Pb3HgSTe3 in Amm2 / PBEsol / polycrystalline shear wave velocity: 1.460 km s⁻¹ / Debye temperature from elastic constants: 153.1 K
Y2VAsO8 in I-4m2 / r²SCAN / polycrystalline shear wave velocity: 3.537 km s⁻¹ / Debye temperature from elastic constants: 498.5 K
CdPb3Te4 in Pmm2 / HSE06 / polycrystalline shear wave velocity: 1.581 km s⁻¹ / Debye temperature from elastic constants: 161.6 K
Ga5AlP2As4 in R3 / PBEsol / polycrystalline shear wave velocity: 3.085 km s⁻¹ / Debye temperature from elastic constants: 365.1 K
MgPd2O3 in Immm / PBEsol / polycrystalline shear wave velocity: 1.883 km s⁻¹ / Debye temperature from elastic constants: 290.3 K
Zr2SiGeO8 in I-4 / PBEsol / polycrystalline shear wave velocity: 4.130 km s⁻¹ / Debye temperature from elastic constants: 636.9 K
Hg2SnGeAs2P2 in C2 / PET-MAD-S 1.6 (machine-learned potential) / polycrystalline shear wave velocity: 2.086 km s⁻¹ / Debye temperature from elastic constants: 236.2 K
ScNiRh2B2 in Cccm / HSE06 / polycrystalline shear wave velocity: 3.995 km s⁻¹ / Debye temperature from elastic constants: 582.5 K
Sc4Bi3SbSe4 in I4mm / PET-OMat-S (machine-learned potential) / polycrystalline shear wave velocity: 2.037 km s⁻¹ / Debye temperature from elastic constants: 229.2 K
Zn2Cd2STe3 in C2 / PET-MAD-S 1.6 (machine-learned potential) / polycrystalline shear wave velocity: 1.864 km s⁻¹ / Debye temperature from elastic constants: 202.1 K
Ge2Sn3 in Imma / PBEsol / polycrystalline shear wave velocity: 2.152 km s⁻¹ / Debye temperature from elastic constants: 230.0 K
Cu2HgBr2ClI in P1 / PET-OMAD-S (machine-learned potential) / polycrystalline shear wave velocity: 1.181 km s⁻¹ / Debye temperature from elastic constants: 130.7 K
Li2SrPbSb2 in P-3m1 / PBEsol / polycrystalline shear wave velocity: 2.155 km s⁻¹ / Debye temperature from elastic constants: 240.0 K
CsKGa2S4 in I422 / PET-OMAD-S (machine-learned potential) / polycrystalline shear wave velocity: 2.025 km s⁻¹ / Debye temperature from elastic constants: 229.5 K
SnGeSi2O8 in P2/m / r²SCAN / polycrystalline shear wave velocity: 5.329 km s⁻¹ / Debye temperature from elastic constants: 840.9 K
Li3Ba2SrP3 in R32 / PET-OMat-S+D3(BJ) (machine-learned potential) / polycrystalline shear wave velocity: 2.628 km s⁻¹ / Debye temperature from elastic constants: 302.9 K
MgTaIr2 in Pmmm / HSE06 / polycrystalline shear wave velocity: 2.586 km s⁻¹ / Debye temperature from elastic constants: 344.0 K
MgCd3As8 in C222 / PET-OMAD-S (machine-learned potential) / polycrystalline shear wave velocity: 1.775 km s⁻¹ / Debye temperature from elastic constants: 203.6 K
Li2GeSe3 in Cc / PBEsol / polycrystalline shear wave velocity: 1.694 km s⁻¹ / Debye temperature from elastic constants: 198.2 K
Cd2AsP3 in C2 / PET-MAD-S 1.6 (machine-learned potential) / polycrystalline shear wave velocity: 2.262 km s⁻¹ / Debye temperature from elastic constants: 262.4 K
ZnBr3 in C2 / GAM / polycrystalline shear wave velocity: 1.113 km s⁻¹ / Debye temperature from elastic constants: 112.2 K
TiSnGe2O8 in Imm2 / PBEsol / polycrystalline shear wave velocity: 4.258 km s⁻¹ / Debye temperature from elastic constants: 648.4 K
GaAl4N5 in Imm2 / PBEsol / polycrystalline shear wave velocity: 5.494 km s⁻¹ / Debye temperature from elastic constants: 825.7 K
NbMoPt6 in P-6m2 / PET-OMat-S (machine-learned potential) / polycrystalline shear wave velocity: 2.256 km s⁻¹ / Debye temperature from elastic constants: 300.7 K
CdHgZn2TeSe3 in Cm / Stillinger-Weber (force field) / polycrystalline shear wave velocity: 2.058 km s⁻¹ / Debye temperature from elastic constants: 229.2 K
Pd3PtAu2In6 in Immm / PET-OMat-S (machine-learned potential) / polycrystalline shear wave velocity: 1.335 km s⁻¹ / Debye temperature from elastic constants: 168.6 K
Mg4Nb2Pd3Au3 in I4/mmm / PBEsol / polycrystalline shear wave velocity: 2.211 km s⁻¹ / Debye temperature from elastic constants: 291.2 K
NaScCdH6 in P-6 / PBEsol / polycrystalline shear wave velocity: 2.648 km s⁻¹ / Debye temperature from elastic constants: 411.5 K
Ga4PAs2Sb in P-4m2 / PBEsol / polycrystalline shear wave velocity: 2.819 km s⁻¹ / Debye temperature from elastic constants: 325.9 K
Hf6Sc2In in Immm / MACE-MPA-0 (machine-learned potential) / polycrystalline shear wave velocity: 2.013 km s⁻¹ / Debye temperature from elastic constants: 237.8 K
Ti8CO in Fm-3m / MACE-MPA-0 (machine-learned potential) / polycrystalline shear wave velocity: 3.651 km s⁻¹ / Debye temperature from elastic constants: 499.4 K
SrSe3 in Pc / r²SCAN / polycrystalline shear wave velocity: 1.661 km s⁻¹ / Debye temperature from elastic constants: 180.1 K